DFT results

Calculations on rock-salt MgO with 1 Zr in place of Mg and 2 Li in place of Mg in a 16 f.u. cell (lowest-energy configuration found, zero stress, space group Cm, pseudocubic axes with a ≤ b ≤ c) with LDA (remark: not checked against measurements; includes local shifts around the defects) yield an average polar shift of Mg in the a direction of 0.004 angstrom, a mean Mg polar displacement along the b axis of 0.000 angstrom, a c component of the average Mg polar displacement of 0.005 angstrom and an ionic polarization P_ion (nominal charges) of 1.0 μC cm⁻². With r²SCAN+rVV10, we obtain for rock-salt MgO with 4 Cd for Mg in 16 formula units (one quasi-random cell, stress-free, space group P1, pseudocubic axes a ≤ b ≤ c) (remark: not checked against measurements; includes local shifts around the defects) an average polar shift of Mg in the a direction of 0.001 angstrom, a mean Mg polar displacement along the b axis of 0.000 angstrom, a c component of the average Mg polar displacement of 0.000 angstrom and an ionic polarization P_ion (nominal charges) of 0.1 μC cm⁻². With LDA, we obtain for rock-salt-structured MgO with Mg-site Zn substitution (8 in 16 f.u.) (P1, one SQS, σij = 0, pseudocubic frame with a ≤ b ≤ c) (remark: not checked against measurements; includes local shifts around the defects) an average polar shift of Mg in the a direction of 0.000 angstrom, a mean Mg polar displacement along the b axis of 0.000 angstrom, a c component of the average Mg polar displacement of 0.000 angstrom and an ionic polarization P_ion (nominal charges) of 0.1 μC cm⁻².